1. Wulff shape of monoclinic (P21/c) ZrO2, with water at a chemical potential of -1.0 eV from a free molecule's energy at 0 K, built from the faces (-101), (-111), (001), (010), (011), (100), (101), (110), (111): r2SCAN+rVV10 (remark: not checked against measurements) area share of the (011) faces 14 %, area share of the (110) faces 22 %, area share of the (101) faces 0.0 %